{"compound": "cesium rubidium cadmium phosphide (Cs2Rb2CdP2)", "space_group": "#166", "method": "DFT-PBEsol", "heat of formation [eV atom⁻¹]": -0.33}
{"compound": "intermetallic La3Sn", "space_group": "#221", "method": "DFT-PBEsol", "density of states N(E) averaged over approximately EF ± 0.4 eV [states/eV per atom]": 1.155, "isotropic shear modulus μ (Hill approximation) [GPa]": 27.01, "polycrystalline Young's modulus (Hill) [GPa]": 68.45, "elastic stiffness constant C11 [GPa]": 73.51, "elastic stiffness constant C12 [GPa]": 36.80, "elastic stiffness constant C44 [GPa]": 34.99}
{"compound": "silver zirconium chloride (Ag2ZrCl6)", "space_group": "#148", "method": "DFT (r2SCAN)", "heat of formation [eV atom⁻¹]": -1.46}
{"compound": "intermetallic HfCu", "space_group": "#129", "system": "cell parameters taken from HfPd", "method": "HISS", "remark": "without LO-TO splitting", "highest optical phonon frequency at Γ [cm⁻¹]": 161}